Q: What does r²SCAN+rVV10 give for perovskite-type KNbO3 ((110) film, -2% biaxial strain, Amm2) (remark: not checked against measurements)?
A: The mean bond length of K is 2.803 Å, the shortest bond of K is 2.757 Å, the effective coordination number of K is 11.8, the largest displacement of K from its ideal site is 0.10 Å, the mean bond length of Nb is 1.961 Å and the shortest bond of Nb is 1.880 Å.